| Compound | System | Functional | Remark | Scandium-45 isotropic hyperfine constant [MHz] | ⁴⁵Sc dipolar hyperfine coupling constant T (A_∥ = a_iso + 2T) [MHz] |
|---|---|---|---|---|---|
| alpha-GaN | Mn-on-Ga substitution next to a Sc-on-Ga substitution, charge +1, spin 3/2, about Cs symmetry, nucleus: Sc with 4 N at 2.04 to 2.12 Å, part of the defect, 3.16 Å from the atom with the most spin | hybrid DFT (HSE06) | transition-metal guests' couplings missed their lab check | 2.34 | 0.68 |